| crystal | symmetry | method | remark | result |
|---|---|---|---|---|
| MgGe2VO6 | P21/c | r2SCAN | - | mean spins with what they induce (V) 2.91 μB |
| BaNiFeF7 | Cc | r²SCAN+U | - | mean spins with what they induce (Ni) 2 μB; mean spins with what they induce (Fe) 5 μB |
| EuAg4In8 | I4/mmm | r²SCAN+U | - | mean spins with what they induce (Eu) 7.11 μB |
| CuFe2(AsO4)2(OH)2 | P-1 | r²SCAN+U | - | mean spins with what they induce (Cu) 1 μB; mean spins with what they induce (Fe) 5 μB |
| cubic perovskite rubidium manganese trichloride | - | r²SCAN+U | - | mean spins with what they induce (Mn) 5 μB |
| Y2Co2Si | C2/c | r2SCAN | - | mean spins with what they induce (Co) 0.56 μB |
| Ra2CoF6 | I4/mmm | r²SCAN+U | - | mean spins with what they induce (Co) 3 μB |
| NbCrSi | Pnma | r2SCAN | With all its spins parallel, the crystal lies 168 meV per spin above this order in r2SCAN, which is far less than in the model. So its spins don't follow the model, and none of these values can be relied on | mean spins with what they induce (Cr) 2.28 μB |
| MgMn2Se3 | Immm | r2SCAN | - | mean spins with what they induce (Mn) 4.87 μB |
| Ca3CoMnO6 | C2/c | r²SCAN+U | - | mean spins with what they induce (Co) 3 μB; mean spins with what they induce (Mn) 3 μB |
| CsRbMn2Br6 | C2/c | r²SCAN+U+rVV10 | - | mean spins with what they induce (Mn) 5 μB |
| FeC4PH12Br4 | F-43m | r²SCAN+rVV10 | - | mean spins with what they induce (Fe) 5 μB |